First-principles data

[r2SCAN+rVV10] monoclinic Br6LiSc2 (space group C2/c): average volume per atom = 27.0 Å³ per atom
[DFT-r2SCAN] triclinic Ag8SeTe3 (space group P1): VB1–VB2 splitting = 0.14 eV
[r2SCAN+rVV10] monoclinic Ba3Br2Se2 (space group C2/m): electron effective mass mn* (density of states) = 0.99 m_0, effective density of states in the conduction band at room temperature = 2.5e+19 per cm³, gap to the next-higher conduction band = 1.13 eV, mh = 2.4 m_0, hole DOS effective mass = 3.6 m_0, NV (300 K) = 1.7e+20 per cm³
[DFT-r2SCAN] tetragonal HfSbTa (space group I4/mmm): avg. Im ε_inter for λ from 800 to 2500 nm = 29
[r2SCAN shifted to the HSE06 gap] schiavinatoite (BNbO4): long-wavelength refractive index = 2.23, high-frequency dielectric constant ε∞ = 4.99, 589 nm refractive index = 2.30, long-wavelength birefringence = 0.075, birefringence at 589 nm = 0.068, reciprocal dispersive power = 27
[DFT-r2SCAN] rhombohedral LaNb2Ni9 (space group R-3m): electron occupation of the 5d subshell per lanthanum atom = 2.7, occupied La 5d band centre relative to EF = -2.94 eV, electron occupation of the 4f subshell per lanthanum atom = 0.3, occupied La 4f band centre relative to EF = -1.90 eV, electron occupation of the 4d subshell per niobium atom = 4.3, occupied Nb 4d band centre relative to EF = -2.66 eV
[r2SCAN with spin–orbit coupling] monoclinic CoMnO6Se (space group C2/c): MAE/V = 0.95 MJ/m³, MCA energy = 0.51 meV per magnetic atom, anisotropy field Ba = 4.4 T, dimensionless magnetic hardness (κ) = 2.01, theoretical (BH)_max = 59 kJ/m³, spin-only magnetisation = 0.54 T
[DFT-r2SCAN] cubic InPSc3 (space group Pm-3m): N(EF) = 0.44 per eV per atom
[DFT-r2SCAN] hexagonal CaFe3Si2 (space group P6/mmm): bulk resistivity times mean free path along the axis where the product is largest = 31.7 ×10⁻¹⁶ Ω m²
[r2SCAN+rVV10] monoclinic Br2CaH6N2 (space group C2/m): electron effective mass mn* (density of states) = 0.42 m_0, effective density of states in the conduction band at room temperature = 6.7e+18 per cm³, gap to the next-higher conduction band = 0.79 eV, mh = 2.2 m_0, hole DOS effective mass = 2.4 m_0, NV (300 K) = 9.2e+19 per cm³
[DFT-r2SCAN] cubic NiRhSnTi (space group F-43m): σ_abs/V for a small spherical nanoparticle in water at λ = 400–700 nm = 9.1 μm²/μm³, σ_abs/V for a small spherical nanoparticle in water at λ = 700–1350 nm = 5.4 μm²/μm³
[DFT-r2SCAN] tetragonal Ac2AuO2 (space group I4/mmm): σ_abs/V for a small spherical nanoparticle in water at λ = 400–700 nm = 3.7 μm²/μm³, σ_abs/V for a small spherical nanoparticle in water at λ = 700–1350 nm = 24 μm²/μm³
[DFT-HSE06] triclinic C26H18Mn4N20O10 (space group P-1): calculated energy gap = 0.41 eV
[DFT-r2SCAN] tetragonal AgPd2Y5 (space group I4/mcm): magnetization M = 0.08 μB per atom
[r2SCAN+rVV10] triclinic C7H9NO2 (space group P-1): modulus of rigidity (G) = 7.6 GPa, modulus of elasticity = 19.7 GPa, lateral contraction ratio ν = 0.30, mass per unit volume = 1.50 g/cm^3, modulus of hydrostatic compression = 15.0 GPa, universal anisotropy factor AU = 3.3
[DFT-r2SCAN] monoclinic Ca3Ni4Si2 (space group C2/m): free-carrier plasma energy without interband screening = 4.12 eV, smallest principal Drude plasma energy ħω_p = 1.57 eV, lowest bulk plasmon energy = 13.36 eV, plasmonic quality factor −ε1/ε2 at 633 nm = 0.15, absorptance averaged over the solar spectrum in the opaque limit = 42 %, visible light transmittance of a 10 nm film = 35 %